BLYP run on Ba2ScP2 (C2/c, #15), N(i)× center, 30-atom simulation cell, with respect to the elemental phases (remark: doubtful: it includes the strain energy of another functional's geometry) finished: defect formation energy = -1.2 eV
HSE run on HfTiNi2 (R-3m, #166), (11-20) surface plane, 8.3 Å slab finished: work function = 3.8 eV
r²SCAN run on Sc2Pt2In (P4/mbm), neutral In-on-Sc antisite, 30-atom cell, from the pure elements finished: defect formation energy = 1.7 eV
EAM (force field) run on MoPd5 (P-62m) finished: bulk modulus = 164 GPa
r2SCAN+D3(BJ) run on TiMoS2Se2 (P3m1) finished: lattice constant a = 3.313 Å, lattice constant c = 12.51 Å
HSE run on B-V2O5 (C2/c, #15), Ir(V) center, site fraction 1/8 finished: calculated widest gap near the Fermi level = 1.513 eV, calculated gap between filled and empty levels = 1.513 eV, net spin moment of the cell = 2 μB, largest spin moment on one atom = 0.835 μB; vs expt.: undoped V2O5 (Pmmn): band gap 2.3 eV
PET-OMat-S (machine-learned potential) run on MgPt8 (I4/mmm, #139), Cu(Pt) center (next to 1 Mg and 11 Pt), site fraction 1/24 finished: substitution energy = 0.0 eV
N12 run on SrFe2P4 (I4/mmm, #139), P(Fe)× center, calculated in a cell of 28 atoms finished: density of states within about 0.4 eV of the Fermi level = 0.505 states/eV per atom